With LAK ΔSCF on r2SCAN geometries, we obtain for a Ti atom (bonded to 6 N at 1.72 to 2.54 Å; bonded to the added N; 0.4 Å outside the electrode's outer plane against the amorphous SiO2) at N on O's site (2.1 Å into the amorphous SiO2 from the electrode's outer plane) in a stack of a-HfO2/a-SiO2 capacitor with TiN(001) top and bottom electrodes and an extra 1.7 O atoms per nm² (remark: atoms' shifts narrowly missed their lab check; one small model of the interface; the stack has a lower, rebuilt form) a core-level Ti 2p binding-energy shift (relative to the same atom without the defect) of -0.74 eV.

Calculations on the chlorine–titanium complex (Cl_C–Ti_Si) in 4H-silicon carbide (4H polytype, charge +3, on the C site with 4 Si at 1.89 Å and the Si site with 4 C at 1.88 to 1.89 Å, atom: Ti with 4 C at 1.96 to 2.18 Å, 1 Cl at 2.53 Å and 3 Si at 2.59 Å, part of the defect) with r2SCAN ΔSCF (remark: such values missed their lab check, which had only other elements) yield a core-level Ti 2p binding-energy shift (relative to Ti on Si's site at charge 0) of 1.00 eV, an initial-state part of the Ti 2p shift (relative to Ti on Si's site at charge 0) of 1.06 eV and a final-state (screening) part of the Ti 2p shift (relative to Ti on Si's site at charge 0) of -0.06 eV.

Calculations on the magnesium–titanium complex (Mg_Al–Ti_Al) in AlN (aluminum nitride) (charge 0, atom: Ti with 4 N at 1.87 to 1.94 Å, part of the defect) with r2SCAN ΔSCF (remark: such values missed their lab check, which had only other elements) yield a core-level Ti 2p binding-energy shift (relative to Ti on Al's site at charge +1) of -0.65 eV, an initial-state part of the Ti 2p shift (relative to Ti on Al's site at charge +1) of -0.68 eV and a final-state (screening) part of the Ti 2p shift (relative to Ti on Al's site at charge +1) of 0.03 eV.

Calculations on titanium in an interstitial position in monoclinic hafnia (P21/c) (charge 0, atom: Ti with 6 O at 2.05 to 2.62 Å and 3 Hf at 2.49 to 2.84 Å, part of the defect) with r2SCAN ΔSCF (remark: such values missed their lab check, which had only other elements; the ground state's spin is unsure) yield a core-level Ti 2p binding-energy shift (relative to Ti on Hf's site at charge 0) of -5.66 eV, an initial-state part of the Ti 2p shift (relative to Ti on Hf's site at charge 0) of -4.97 eV and a final-state (screening) part of the Ti 2p shift (relative to Ti on Hf's site at charge 0) of -0.69 eV.

Calculations on platinum replacing titanium in rutile titanium dioxide (P42/mnm) (charge 0, atom: Ti with 6 O at 1.93 to 1.98 Å, 3.6 Å from the defect) with PBEsol ΔSCF on r2SCAN geometries (remark: such values missed their lab check, which had only other elements) yield a core-level Ti 2p binding-energy shift (relative to the perfect crystal) of -0.09 eV.

With PBEsol ΔSCF on r2SCAN geometries, we obtain for a Ti atom (bonded to 6 N at 2.08 to 2.22 Å; bonded to the added N; in the electrode's outer plane) at interstitial N (2.2 Å into the amorphous HfO2 from the electrode's outer plane) in a stack of non-crystalline HfO2 confined between the (001) faces of two TiN electrodes (remark: atoms' shifts narrowly missed their lab check; one small model of the interface; the stack has a lower, rebuilt form; includes a wider rearrangement of the stack) a core-level Ti 2p binding-energy shift (relative to the same atom without the defect) of 0.18 eV, an initial-state part of the Ti 2p shift (relative to the same atom without the defect) of 0.13 eV and a final-state (screening) part of the Ti 2p shift (relative to the same atom without the defect) of 0.05 eV.

With r2SCAN ΔSCF, we obtain for a Ti atom (bonded to 5 N at 1.93 to 2.14 Å; 2.3 Å from the defect's centre; 0.3 Å into the electrode from the electrode's outer plane) at an O vacancy (2.1 Å into the amorphous Al2O3 from the electrode's outer plane) in a stack of amorphous Al2O3 between TiN(001) electrodes with 5.2 more O per nm² (remark: atoms' shifts narrowly missed their lab check; one small model of the interface; the stack has a lower, rebuilt form) a core-level Ti 2p binding-energy shift (relative to the same atom without the defect) of -0.76 eV.